DFT (r2SCAN) predicts that tantalum(V) oxide (Ta2O5) (Cmcm, #63) has a lattice parameter a of 3.805 Å, a lattice parameter b of 10.02 Å and a unit-cell edge length c of 10.31 Å.
DFT (r2SCAN) gives the (010) surface of TlCuTiTe3 (P21/m) (5.8 Å film) a vacuum work function of 4.86 eV.
vdW-DF predicts that a Va_Al[0] center (site 1 of 2) in aluminium hydride (AlH3) (Cmcm, #63) (supercell of 72 atoms, under aluminum-rich conditions) (remark: doubtful: it includes the strain energy of another functional's geometry) has a formation enthalpy of 3.97 eV.
DFT-PBEsol predicts that a Zn_Ga center (7-fold site) in Y3Cu2Ga7 (C2/m, #12) (substituted fraction x = 1/21) has a substitution energy E_sub of 0.26 eV.
SCAN gives a Mo_V center in CsVCl6 (F-43m, #216) (substituted fraction x = 1/4) a calculated width of the largest electronic gap close to EF of 0.972 eV and a calculated highest occupied to lowest unoccupied eigenvalue gap of 0.000 eV.
MS0 predicts that Ta2Mo2SSe6I (Pm, #6) (two solute atoms near each other) (remark: doubtful: the average over energy may be far from the value at the Fermi level itself, and can even change the other way) has a mean density of states in a window of roughly ±0.4 eV centred on EF of 0.358 states/eV per atom.
hybrid DFT (HSE06) predicts that the (11-20) surface of Pb2SnS2Te (P-3m1) (4.3 Å film) has an ionization energy of 5.16 eV.
hybrid DFT (HSE06) predicts that a Zn_Cd center (site 7 of 8) in Cd8SSe7 (P3m1, #156) (substituted fraction x = 1/24) has a calculated width of the largest electronic gap close to EF of 1.578 eV and a calculated highest occupied to lowest unoccupied eigenvalue gap of 1.578 eV.
r2SCAN+D3(BJ) predicts that Sc3Cd2InO8 (Cm) has a heat of formation of -2.67 eV atom⁻¹.
HISS gives the (11-20) face of CaHgO2 (P63/mmc, #194) (7.1 Å thick) an ionization energy of 6.23 eV.
DFT (r2SCAN) gives the (110) surface of MgZr4Rh5 (P4/mmm) (9.2 Å film) a calculated band gap Eg of 0.00 eV.
SevenNet-l3i5 (machine-learned potential) gives a Va_Zr[0] center in Hf3ZrMn2 (P4/mmm, #123) (24-atom supercell, referenced to the pure elements) a formation enthalpy of 1.47 eV.
DFT (r2SCAN) gives a Bi_Ta center in TaCo2Al (Fm-3m, #225) (substituted fraction x = 1/8) a mean density of states in a window of roughly ±0.4 eV centred on EF of 0.227 states/eV per atom, a spin polarization near the Fermi level of 95.31 %, a total magnetic moment per cell of 16 Bohr magnetons and a maximum atom-resolved spin moment of 1.242 Bohr magnetons.
optPBE-vdW predicts that the (11-20) face of SrRhZnIn (R3m, #160) (4.4 Å thick) (remark: doubtful: it includes the strain energy of another functional's geometry) has a surface energy per unit area of 0.76 J/m².
DFT-PBEsol predicts that Ti3Ir2NiIn2Al (Amm2, #38) has a heat of formation of -0.60 eV atom⁻¹.
hybrid DFT (HSE06) predicts that the (100) face of magnesium dicarbide (MgC2) (P42/mnm, #136) (15.7 Å thick) has a surface energy per unit area of 1.11 J/m².
HSEsol+SOC predicts that W4MoS7Se3 (Cm, #8) (remark: doubtful: the k-points may have missed a band edge, or a crossing of bands) has a calculated lowest direct band-gap energy E_dir of 2.084 eV.
DFT-PBEsol gives Li substituting for Au (11-fold site) in CoAu2In2 (P3m1) (1 in 12) a substitution energy E_sub of -0.27 eV.
HSE03 predicts that a neutral Fe vacancy (10-fold site) in Fe3GeTe2 (P63/mmc) (36-atom cell) has a total magnetic moment per cell of 45.1 Bohr magnetons and a maximum atom-resolved spin moment of 3.178 Bohr magnetons.
r2SCAN+D3(BJ) gives a 2D slab of HfSbSe4 (C2/m, #12) (2 layers thick) a cleavage energy of 0.34 J/m².
HISS predicts that the (10-10) face of HfZr2 (P6/mmm, #191) (8.6 Å thick) (remark: doubtful: it includes the strain energy of another functional's geometry) has a surface energy per unit area of 2.29 J/m².
DFT (r2SCAN) gives CaCrNiP2 (F222, #22) a mean density of states in a window of roughly ±0.4 eV centred on EF of 0.570 states/eV per atom.
hybrid DFT (HSE06) predicts that the (010) face of W4Ni3 (Cm, #8) (4.0 Å thick) (remark: doubtful: the cell's symmetry or starting geometry may have kept it from a lower structure) has a vacuum work function of 4.42 eV.
HISS predicts that RbK2I3 (P-3m1, #164) has a calculated width of the largest electronic gap close to EF of 5.274 eV and a calculated highest occupied to lowest unoccupied eigenvalue gap of 5.274 eV.
DFT (LDA) predicts that a 2D slab of TaS2H (R3m, #160) (1-layer) has a heat of formation of -1.06 eV atom⁻¹.
EAM (force field) predicts that Ti2AgAl3 (P3m1, #156) (remark: without LO-TO splitting) has an ω_max(Γ) of 285 cm-1.
r2SCAN+rVV10 gives a 2D slab of SnZnS2 (P63mc, #186) (3 layers thick) (remark: doubtful) a vacuum work function of 3.33 eV.
DFT-PBEsol gives Hf2RuPdBi2 (I-42d, #122) (remark: without LO-TO splitting) an ω_max(Γ) of 203 cm-1.
r2SCAN-L gives an Al_Si center in B20 nickel monosilicide (substituted fraction x = 1/16) (remark: doubtful: the average over energy may be far from the value at the Fermi level itself, and can even change the other way) a mean density of states in a window of roughly ±0.4 eV centred on EF of 0.330 states/eV per atom.
MACE-MPA-0 (machine-learned potential) gives Fe2SiGe (P4/mmm, #123) a V/N of 10.9 A^3/atom.
HSE03 predicts that InAl2As2Sb (I-4m2, #119) has a calculated lowest direct band-gap energy E_dir of 1.223 eV.
optPBE-vdW gives Cs2KRbSe6 (Cm) a heat of formation of -0.90 eV atom⁻¹.